cadmium mercury zinc selenide (Cd<sub>2</sub>Hg<sub>2</sub>ZnSe<sub>5</sub>) [I-4m2, No. 119], (100) slab, 8.5-Å-thick slab
functional: hybrid DFT (HSE06)
E<sub>surf</sub>: 0.24 J/m2

zircon terbium orthovanadate, (100) slab, 10.7-Å-thick slab
functional: DFT (r2SCAN)
remark: doubtful: it includes the strain energy of another functional's geometry
E<sub>surf</sub>: 0.64 J/m2

lead tin sulfide (Pb<sub>3</sub>SnS<sub>4</sub>) [R-3m, No. 166], (10-10) slab, 4.8-Å-thick slab
functional: PET-MAD-S 1.6 (machine-learned potential)
E<sub>surf</sub>: 0.28 J/m2

strontium bismuth sulfide (Sr<sub>3</sub>BiS<sub>4</sub>) [I4/mmm, No. 139], (100) slab, 6.0-Å-thick slab
functional: hybrid DFT (HSE06)
remark: doubtful: it includes the strain energy of another functional's geometry
E<sub>surf</sub>: 0.40 J/m2

tungsten titanium carbide (WTi<sub>3</sub>C<sub>4</sub>) [I4/mmm, No. 139], (100) slab, 4.3-Å-thick slab
functional: PET-OMat-S (machine-learned potential)
E<sub>surf</sub>: 1.57 J/m2

Pb<sub>4</sub>Cd<sub>2</sub>S<sub>3</sub>Se<sub>3</sub> [C2/m, No. 12], (010) slab, 6.2-Å-thick slab
functional: HISS+SOC
remark: doubtful: it includes the strain energy of another functional's geometry
E<sub>surf</sub>: 0.51 J/m2

Ta-Nb-V-W compound TaNbVW [F-43m, No. 216], (110) slab, 9.0-Å-thick slab
functional: DFT (PBEsol)
E<sub>surf</sub>: 2.72 J/m2

zirconium niobium carbide (Zr<sub>5</sub>NbC<sub>6</sub>) [C2/m, No. 12], (010) slab, 9.8-Å-thick slab
functional: hybrid DFT (HSE06)
remark: doubtful: it includes the strain energy of another functional's geometry
E<sub>surf</sub>: 3.39 J/m2

KHgTlTe [F-43m], (110) surface, 11.3 Å film
functional: PET-MAD-S 1.6 (machine-learned potential)
remark: doubtful: the cells may differ in a second way, such as a distortion that only some of them made, so their differences needn't come from the stated change
E<sub>surf</sub>: 0.16 J/m2

R-diniobium pentoxide [C2/m, No. 12], (010) slab, 7.6-Å-thick slab
functional: r2SCAN+D3(BJ)
remark: doubtful: it includes the strain energy of another functional's geometry
E<sub>surf</sub>: 0.89 J/m2

Sr-Mg-Al compound SrMgAl<sub>4</sub> [P6/mmm, No. 191], (10-10) slab, 8.0-Å-thick slab
functional: hybrid DFT (HSE06)
remark: doubtful: it includes the strain energy of another functional's geometry
E<sub>surf</sub>: 1.00 J/m2

Cd<sub>3</sub>Hg<sub>2</sub>SeTe<sub>4</sub> [R3m, No. 160], (11-20) slab, 9.1-Å-thick slab
functional: rVV10
remark: doubtful: it includes the strain energy of another functional's geometry
E<sub>surf</sub>: 0.31 J/m2

VIrAl2 [Fm-3m], (110) surface, 8.5 Å film
functional: MACE-MPA-0 (machine-learned potential)
E<sub>surf</sub>: 1.58 J/m2

MgSc<sub>4</sub>C<sub>2</sub>S [P-6m2, No. 187], (11-20) slab, 6.7-Å-thick slab
functional: DFT (r2SCAN)
E<sub>surf</sub>: 1.48 J/m2

Co-Pd-Ni compound Co<sub>4</sub>PdNi [Amm2, No. 38], (010) slab, 5.1-Å-thick slab
functional: DFT (PBEsol)
E<sub>surf</sub>: 2.57 J/m2

chromium nickel phosphide (CrNiP) [Pnma, No. 62], (010) slab, 3.5-Å-thick slab
functional: DFT (PBEsol)
remark: not the ground state
E<sub>surf</sub>: 2.29 J/m2

Ir-Rh compound Ir<sub>2</sub>Rh [I4/mmm, No. 139], (001) slab, 11.4-Å-thick slab
functional: DFT (PBEsol)
E<sub>surf</sub>: 3.43 J/m2

Ir-Cu-Zn compound Ir<sub>3</sub>CuZn<sub>4</sub> [I4/mmm, No. 139], (100) slab, 10.5-Å-thick slab
functional: PET-MAD-S 1.6 (machine-learned potential)
E<sub>surf</sub>: 1.83 J/m2

Zr4CoGa [P4/mcc], (110) surface, 9.2 Å film
functional: DFT (r2SCAN)
E<sub>surf</sub>: 1.77 J/m2

Ti-Pt-Au-Cu compound TiPtAuCu [I-4m2, No. 119], (100) slab, 5.8-Å-thick slab
functional: PET-MAD-S 1.6 (machine-learned potential)
E<sub>surf</sub>: 1.88 J/m2

titanium tin sulfide (TiSnS<sub>4</sub>) [P2<sub>1</sub>/c, No. 14], (001) slab, 9.1-Å-thick slab
functional: DFT (LDA)
E<sub>surf</sub>: 0.15 J/m2

Hf-Mo-Ru compound Hf<sub>2</sub>MoRu [P4/mmm, No. 123], (110) slab, 6.8-Å-thick slab
functional: HSEsol
remark: doubtful: it includes the strain energy of another functional's geometry
E<sub>surf</sub>: 2.72 J/m2

Ti-Au-Al compound Ti<sub>3</sub>Au<sub>4</sub>Al [I4/mmm, No. 139], (100) slab, 6.6-Å-thick slab
functional: PET-OMat-S (machine-learned potential)
E<sub>surf</sub>: 1.31 J/m2

Ti-Ta-Mo compound TiTaMo<sub>2</sub> [P4mm, No. 99], (110) slab, 8.9-Å-thick slab
functional: HISS
remark: doubtful: it includes the strain energy of another functional's geometry
E<sub>surf</sub>: 2.73 J/m2